Task: estimate the LAK on r2SCAN+rVV10 geometries result for 2H-MoSe2 (P63/mmc) with Re on 12.5% of the Mo sites (2.0×10²¹ cm⁻³) (bulk layered crystal, periodic array of neutral dopants, at the undoped r2SCAN+rVV10 lattice, no spin-orbit coupling) (remark: not checked against measurements).
Answer: doping-induced shift of the lowest sublevel of the split conduction band edge (majority spin) -0.197 eV, spectral weight of the lowest sublevel of the split conduction band edge (majority spin) 58 %, 2nd-lowest majority-spin CBM sublevel shift (doped minus undoped) -0.089 eV, spectral weight of the second-lowest level into which the conduction band edge splits (majority spin) 21 %, shift on doping of the third-lowest level into which the conduction band edge splits (majority spin) 0.006 eV and spectral weight of the third-lowest level into which the conduction band edge splits (majority spin) 8 %

Q: What does optB88-vdW//rev-vdW-DF2 give for the reaction CHNH* → HCN* + H* on Mo(111) (remark: not checked against measurements)?
A: The Δ<sub>r</sub>E for separately adsorbed species is -0.68 eV.

Task: estimate the PBEsol on rescaled r2SCAN geometries result for cleavage on the (100) plane of titanium disilicide [No. 70] (C54-type structure, setting with b < a < c, cleavage between layers 0.62 Å apart, Si termination on both faces) (remark: not checked against measurements; may be of another magnetic state).
Answer: relaxed work of separation W<sub>sep</sub> in the 1×1 surface cell (both surfaces combined) 4.43 J/m^2, unrelaxed work of separation (both surfaces combined) 4.62 J/m^2 and rigid-block cohesive strength estimated at the separation of maximum traction in r2SCAN 28.8 GPa

Task: estimate the r2SCAN on HSE06 geometries result for substitutional cadmium (Cd<sub>Si</sub>) in diamond cubic elemental silicon (charge +1, spin 3/2, about Td symmetry, nucleus: Cd with 4 Si at 2.58 Å, part of the defect and with the most spin) (remark: the isotropic part lacks core polarization).
Answer: ¹¹¹Cd isotropic hyperfine coupling constant 148 MHz and b(¹¹¹Cd) [A∥ = a + 2b] 0.00 MHz